Computed values

When AlB2-type vanadium diboride (P6/mmm) (temperature: 1600) is calculated with PET-MAD corrected by r²SCAN, the spread in axial thermal expansivity (largest minus smallest) from 300 to 1600 K, by molecular dynamics with an interatomic potential corrected by density functional theory is 7.0 ppm/°C.